Computed values

Crystal, Case, Functional, Remark, Result
"grain-boundary Al in fcc Ir, S11 (113)[1-10] symmetric tilt boundary", "solute on the most highly compressed Ir site, 0.86 nm² of boundary per solute atom", r2SCAN, this method missed its lab check, segregation energy from a substitutional site in bulk Ir (negative if bound) 0.01 eV
Th at the coincidence interface of Ir(111) with Ti(0001), "one solute atom per 1.02 nm², matched at 16:13 surface cells, rotated by 13.9°, Ti strained by 2.7% and 2.7%", PBEsol, "not checked against measurements; an idealized interface, with no sites tried inside the Ti; the interface's composition is only metastable; a lower structure may exist", segregation energy from a substitutional site in bulk Ir (negative if bound) (most stable site) -0.93 eV
Th dopant at the coincidence-site-lattice interface between Ir(111) and two stacked graphene sheets, "substituting on the most open Ir site, one solute atom per 0.83 nm², matched at 13:16 surface cells, rotated by 13.9°, graphene strained by -0.5% and -0.5%", r²SCAN+rVV10, "not checked against measurements; an idealized interface, with no sites tried inside the graphene", segregation energy from a substitutional site in bulk Ir (negative if bound) -5.03 eV
W at the Ir(111)/TiN(111) coincidence interface with Ti-terminated TiN, "solute coverage 1 atom per 1.02 nm², 16:13 coincidence cell, 13.9° rotation, TiN strained 0.8% and 0.8%", PBEsol, "not checked against measurements; an idealized interface, with no sites tried inside the TiN", segregation energy from a substitutional site in bulk Ir (negative if bound) (most stable site) 0.18 eV
"Mn at the Ir/SiO2 coincidence phase boundary, (111) plane of Ir against the O-terminated (0001) plane of α-quartz SiO2", "substitutional at the most loosely packed Ir site, 0.83 nm² per solute, 13:4 supercell matching, rotation 13.9°, in-plane strain in SiO2 of -0.4% and -0.4%", r2SCAN, "not checked against measurements; an idealized interface, with no sites tried inside the SiO2; the partner has distorted; a lower, rearranged form isn't counted", segregation energy from a substitutional site in bulk Ir (negative if bound) -0.75 eV
P at the Ir(111)/TaN(0001) coincidence interface with Ta-terminated WC-type TaN, "solute coverage 1 atom per 1.02 nm², 16:13 coincidence cell, 13.9° rotation, TaN strained 2.7% and 2.7%", r2SCAN, "not checked against measurements; an idealized interface, with no sites tried inside the TaN", segregation energy from a substitutional site in bulk Ir (negative if bound) (most stable site) -1.22 eV
P at the coincidence interface of Ir(111) with β-Si3N4(0001), "substituting for Ir 0.4 Å from the interface plane, one solute atom per 1.60 nm², matched at 25:3 surface cells, rotated by 30°, Si3N4 strained by 3.2% and 3.2%", r2SCAN, "not checked against measurements; an idealized interface, with no sites tried inside the Si3N4", segregation energy from a substitutional site in bulk Ir (negative if bound) -1.98 eV
F-decorated coherent Ir(111)/Ru(0001) interface, "area per solute 0.77 nm², surface cell ratio 1:1, relative rotation 0°, residual Ru strain 0.5% / 0.5%", RPBE, "not checked against measurements; an idealized interface, with no sites tried inside the Ru", segregation energy from a substitutional site in bulk Ir (negative if bound) (most stable site) -0.30 eV
S dopant at the coincident-lattice interphase boundary between Ir(111) and body-centred cubic Ta(110), "area per solute 0.77 nm², surface cell ratio 6:5, relative rotation 19.5°, residual Ta strain 0.8% / -1.3%", r2SCAN, "not checked against measurements; an idealized interface, with no sites tried inside the Ta", segregation energy from a substitutional site in bulk Ir (negative if bound) (most stable site) -1.58 eV
Th segregated to the coincidence interface between Ir(111) and N-terminated wurtzite AlN(000-1), "solute at the most compressed of the Ir sites, 0.77 nm² of interface per solute, matching 4:3 surface unit cells, rotated 30°, AlN at 1% and 1% strain", r2SCAN, "not checked against measurements; an idealized interface, with no sites tried inside the AlN", segregation energy from a substitutional site in bulk Ir (negative if bound) -0.04 eV